Pca2₁ Hf0.5Zr0.5O2 with 6.25% Ge on the cation sites, uniform cation-plane-crossing switching path through Pbcm (oxygen crosses), (001) film, ε_biax = 0%, one quasirandom Hf15Zr15Ge2O64 cell; DFT-PBEsol (remark: not checked against measurements); ΔEsw (switching barrier) 162.9 meV per formula unit; relative energy of the reversed state (initial state = 0, dopants not redistributed) 0.6 meV per formula unit; half of the polarisation reversal 2P_s along the c-axis 76.1 μC/cm2
TiCl4 adsorbed on hydroxylated wurtzite ZnO(10-10), with 3.0 terminal OH, 3.0 bridging OH and 3.0 H2O per nm², coverage 0.75 per nm², intact; rev-vdW-DF2//r²SCAN+rVV10 (remark: not checked against measurements; partly dissociated, with a bond stretched by over 18%; a bond of the surface opens); E_ads (negative for stable adsorption) -1.55 eV
MgO, Y(Mg), q = +1, n_def = 1 × 10²⁰ cm⁻³, no scattering by free carriers; PBEsol (partly with r²SCAN force constants) + T-matrix and Boltzmann transport (remark: the same calculation in r2SCAN missed its lab check on dopants that give free carriers; the defect's scattering is probably a little low); phononic thermal conductivity kph at 200 K 57.3 W m-1 K-1; phononic thermal conductivity kph at 400 K 30.5 W m-1 K-1; phononic thermal conductivity kph at 600 K 20.4 W m-1 K-1
aqueous conversion of [Cu(C7H6N2)(OH)(H2O)4]⁺ (octahedral, doublet, ligand bound by 1 ring N, protonated at ring N) to [Cu(C7H6N2)(OH)(H2O)2]⁺ (square planar, doublet, ligand bound by 1 ring N, protonated at ring N), balanced by liquid water; ligand, in any protonation state: benzimidazole; PBE0-D3(BJ)/SMD//B3LYP-D4 with no outer waters (remark: not checked against measurements); standard-state Gibbs free energy change (25 °C) -8.2 kJ mol⁻¹
initially bare α-Al2O3(0001), after adsorbing 5.1 HF per nm², removal of one surface atom as AlF3(g), 1.37 nm² cell; HSE06//r²SCAN+rVV10 (remark: not checked against measurements; a rebuilt layer, which a real surface needn't reach; an upper bound); lowest-energy removal cost among the sites examined, any ligands taken off the surface 4.97 eV
gas-phase ligand-exchange reaction Rh(CH2CHCH2)3 + Al(CH3)3 → Rh(CH2CHCH2)2(CH3) + Al(CH2CHCH2)(CH3)2; PBE0-D3(BJ)//ωB97X-D3(BJ) (remark: not checked against measurements); ΔH_rxn at 298 K 66.3 kJ mol⁻¹
trisilylamine adsorbed on bare TiN(111), ending in Ti, coverage 1.08 per nm², reacted: split into Si3NH7 (on Ti) and 2 × H (on Ti), 2 Si-H bonds opened; rev-vdW-DF2 (remark: the same calculation in r2SCAN+rVV10 missed its lab check; other products may be lower); reactive adsorption energy from the gas (negative if exothermic) -8.75 eV
AlN, C(N), charge 0, spin 1/2, about Cs symmetry, nucleus: Al with 4 N at 1.89 to 1.92 Å, 4.79 Å from the atom with the most spin; hybrid DFT (HSE06); ²⁷Al CQ 3.01 MHz; ηQ 0.02; Voronoi spin population of the atom 0.005 electrons; spin-up minus spin-down s occupation in the atom's PAW sphere 0.001 electrons; integrated p spin density inside the atomic PAW sphere 0.003 electrons; d-orbital spin population in the atom's PAW sphere 0.001 electrons
reaction MoCp2(NH)* → MoCp2* + NH* on Mo/N-terminated β-Mo2N(001); rev-vdW-DF2 (remark: the barrier may be far too high, as the path may not begin at the reactant's lowest pose); d(Mo–N) at the transition state for the bond being cleaved 2.58 Å; TS imaginary mode frequency with a frozen slab (absolute value) 267 1/cm; net adsorbate charge at the transition state from Bader analysis -1.35 e; ΔZPE‡ (forward) -0.03 eV
tetragonal MgPd5P [P4/mmm], no grain boundaries, completely diffuse surface scattering, orientation average; r²SCAN with spin–orbit coupling + a Boltzmann size-effect model (remark: not checked against measurements; its bulk resistivity comes from a calculation that missed its lab check); square-wire resistivity at 295 K and 5 nm linewidth 51.9 μΩ·cm; square-wire resistivity at 295 K and 10 nm linewidth 31.7 μΩ·cm; square-wire resistivity at 295 K and 20 nm linewidth 21.3 μΩ·cm; square-wire resistivity at 295 K and 50 nm linewidth 15.2 μΩ·cm
clean Pt(111), reaction MoCp2H2 → MoH(C5H5)2* + H* (MoCp2H2 = bis(cyclopentadienyl)dihydridomolybdenum), 1.07 nm² supercell; r²SCAN+rVV10 (remark: this method missed its lab check on barriers; its electronic state is in doubt; the adsorbed molecule has a nearly broken bond); reaction barrier from the adsorbed state 1.04 eV
polar orthorhombic (Pca21) HfO2 with Sb on 18.8% of the cation sites and compensating vacancies on 4.69% of the O sites, zero external stress, one Hf26Sb6O61 SQS supercell, one domain, index 1 for the long axis and 3 for the polar axis, pointing along P relative to fluorite; DFT (LDA) (remark: not checked against measurements); piezoelectric strain coefficient d33 -1.7 pm/V; piezoelectric strain coefficient d31 -3.3 pm/V; piezoelectric strain coefficient d32 -2.4 pm/V; piezoelectric strain coefficient d15 -5.6 pm/V; piezoelectric strain coefficient d24 5.7 pm/V; effective d33,f of a film clamped by its substrate, along c -3.53 pm/V
SiO(C2H2O3)(OH)2²⁻ ion in water solution, tetrahedral, singlet, ligand bound by 1 alcohol O; ligand, in any protonation state: glycolate; ωB97M-V/SMD//B3LYP-D4 with 12 explicit outer waters; total IAO charge of the explicit outer hydration shell -0.58 e
aqueous-phase germanium–silicon bond oxidation of Ge(SiH3)(OH)2-SiH3 (a model cluster for SiGe) with H2O2 as the oxidizing agent and H3O⁺ present, stepwise oxidation mechanism, with 3 additional explicit waters, etchant as a preformed complex at 1 M; B3LYP-D4/C-PCM (remark: this method missed its lab check; ωB97M-V's barriers for Ge and SiGe are far above those from measured etch rates); Gibbs free energy increase at 25 °C between the two points that define the ωB97M-V barrier 74.4 kJ mol⁻¹
amorphous Ga-Zn oxide (Ga:Zn = 1:2), O atom (neighbours Ga at 1.78 Å (which has 3 O), Zn at 1.93 Å (4 O), Zn at 1.99 Å (4 O); 2.95 Å from the defect) at an O vacancy (charge +1; the missing O was bonded to 2 Ga and 1 Zn; nearest metals Ga at 1.7 Å, Ga at 1.7 Å, Zn at 2.2 Å, Zn at 2.7 Å and Zn at 3.6 Å); HSE06 on r²SCAN geometries (remark: a learned potential made the glass; this form is never the stable one in HSE06); s-like net spin within the atom's PAW radius 0.003 electrons; p component of the local spin magnetization in the PAW sphere 0.056 electrons
oxidative addition IrCl3(g) + NH3(g) → IrH(NH2)Cl3(g); ωB97M-V//ωB97X-D3(BJ); triplet-path quantum tunneling correction factor (Eckart method, highest TS, T = 100 °C) 0.67; triplet-path quantum tunneling correction factor (Eckart method, highest TS, T = 200 °C) 0.70; triplet-path quantum tunneling correction factor (Eckart method, highest TS, T = 300 °C) 0.72; triplet-path quantum tunneling correction factor (Eckart method, highest TS, T = 400 °C) 0.75
one Au atom on unsupported monolayer h-BN with one missing B atom, at its landing site; r²SCAN+rVV10 (remark: this method missed its lab check); normal distance to the central plane of the 2D layer 1.42 Å
loss of one O atom from adsorbed OSiO to the Mo(321) surface, leaving SiO* and O*; RPBE//rev-vdW-DF2; reaction barrier measured from the adsorbed reactant 0.41 eV
monoclinic HfO2 [P21/c], Fe(i), defect conc. 1E20/cm3, q = +3, 3 unpaired e⁻, directional avg., excl. free-carrier scattering; HSE06 (partly with r²SCAN force constants) + T-matrix and Boltzmann transport (remark: the same calculation in r2SCAN missed its lab check on dopants that give free carriers; the defect's scattering is probably a little low; leaves out scattering by the defect's spin or reorientation; the host's anharmonic force constants fit less well than usual); phonon thermal conductivity at 300 K including only the defect's force-constant perturbation and not its mass 10.4 W m-1 K-1
appearance of Cl⁺ from gaseous AuCl(PF3) under electron impact (co-products: Au(PF3) + 2 e⁻); B2GP-PLYP-D3(BJ)//ωB97X-D3(BJ) (remark: not checked against measurements); thermodynamic energy threshold E_thr at 0 K 17.39 eV
Al/Ni-terminated NiAl(110) with one Ni atom 0.2 Å below the surface replaced by B; BEEF-vdW on rescaled rev-vdW-DF2 geometries (remark: the same calculation in rev-vdW-DF2 missed its lab check on pure metals); formation energy of substitutional B on the Ni site relative to BH3(g) − 3/2 H2(g) and ferromagnetic Ni(s) 1.40 eV; impurity segregation energy, E(this site) − E(same site type 4.2 Å deep) -0.52 eV
gas-phase dissociative electron attachment e⁻ + PMe2(iPr) → PMe(iPr)⁻ + CH3; r²SCAN-D4//ωB97X-D3(BJ) (remark: not checked against measurements); thermodynamic energy threshold E_thr at 0 K 2.20 eV
an O vacancy near the interface of amorphous HfO2 on amorphous In3GaZn2O8, 0.5 Å into the amorphous In3GaZn2O8 from interface 1, at a site bonded to 1 Ga + 1 Hf + 1 Zn; hybrid DFT (HSE06) (remark: one site in one model; the glass itself may hold the carrier; a lower structure may be missing; this method missed its lab check; includes rebonding); ΔQ (+2/0) 18.0 amu^½ Å
gaseous SiH3, name: silyl radical; ωB97X-D3(BJ); distance from central Si to ligand H 1.484 Å; H–Si–H angle 111 °
hydroxylated (101) surface of α-cristobalite SiO2, 4.9 OH nm⁻², all single silanols, reaction O-Si(SiCl3)Cl2* + H → O-Si(SiCl3)Cl* + HCl (ligand's removal by a hydrogen atom; following O-H* + Si2Cl6 → O-Si(SiCl3)Cl2* + HCl; the grafted Si is bonded to one O of the surface; SiCl3 = trichlorosilyl), 1.63 nm² surface cell; r²SCAN+rVV10; change in activation energy on including ZPE, with the adsorbed state as the initial state 0.03 eV; zero-point vibrational contribution to the energy of the activated complex, relative to the separated reactants 0.05 eV; ZPE(adsorbed state before reaction) − ZPE(separated reactants) 0.02 eV; difference in zero-point energy between the separated products and the separated reactants (products minus reactants) 0.13 eV
SiClF3(a) → SiClF2(a) + F(a) on the Si-terminated (110) face of Mo3Si; harmonic transition-state theory on r²SCAN+rVV10//rev-vdW-DF2 (remark: the same calculation in rev-vdW-DF2 missed its lab check on barriers); base-10 logarithm of the forward reaction rate constant in s⁻¹ at 200 °C 3.8; base-10 logarithm of the forward reaction rate constant in s⁻¹ at 300 °C 5.2; base-10 logarithm of the forward reaction rate constant in s⁻¹ at 400 °C 6.1; log10 of the reverse rate constant in s⁻¹ at 300 °C, per site at unit coverages 0.7; common logarithm of the reaction probability per molecule striking the surface from the gas at 300 °C -7.9
Y-Ta co-doped m-ZrO2 (P21/c), 3.12 cat% Y and 3.12 cat% Ta, zero stress, one Zr30YTaO64 special quasirandom structure (SQS); DFT-PBEsol (remark: not checked against measurements); pseudocubic lattice parameter, shortest axis 5.132 Å; intermediate pseudo-cubic cell parameter 5.213 Å; longest pseudocubic lattice parameter 5.297 Å
β-SiC, Zn(C), q = +4, Zn displaced from the lattice site on relaxation, similar to a vacancy–interstitial complex, without phonon–carrier scattering; r²SCAN + T-matrix and Boltzmann transport (remark: this method missed its lab check on dopants that give free carriers; the defect's scattering is probably a little low; may not be converged in the phonon mesh); critical defect concentration for a 10% drop in κL at 300 K 1.7e+18 per cm³; critical defect concentration for a 50% drop in κL at 300 K 3.5e+19 per cm³
vitreous HfSiO4, one Ne atom, static geometry at the minimum-energy site of one simulation cell, centre 2.74 Å from the closest atom of the guest-free glass, closest contact Ne···O = 2.75 Å; r²SCAN+rVV10 (remark: a learned potential made the glass); maximum guest harmonic frequency in the frozen-host approximation 120 1/cm; rigid-host harmonic frequency ω of guest mode 2 (in descending order of frequency) 100 1/cm; 3rd highest harmonic frequency of the guest (host atoms fixed) 40 1/cm
ordinary oxygen site in the vicinity of the interface of amorphous HfO2 on amorphous InGaZnO4, 6.4 Å into the amorphous InGaZnO4 from interface 1, total charge +1, reaction: O-H → H on another O, sought towards the channel's middle; HISS + transition-state theory with a kT/h prefactor (remark: one path at one site in one model; not checked against measurements); log10(k_rev/s⁻¹) with zero-point energy correction at 125 °C 8.9; log10(k_rev/s⁻¹) with zero-point energy correction at 400 °C 10.8
an extra Al atom in amorphous Si4O5N2, charge +1, Fermi level at mid-gap, mean over cells' lowest sites; PBEsol on r²SCAN geometries (remark: not checked against measurements; a learned potential made the glass); formation energy with μ_Al = E(bulk Al) 0.09 eV; solution energy relative to a free Al atom -3.72 eV
the aqueous equilibrium [TiF(H2O)5]²⁺ + F⁻ ⇌ [TiF2(H2O)4]⁺ + H2O; PBE0-D3(BJ)/SMD//B3LYP-D4 with no outer waters (remark: the same calculation in ωB97M-V/SMD missed its lab check; the method's mean absolute error on like measurements is 8.8 log units); log10 of the stability constant at 25 °C 22.2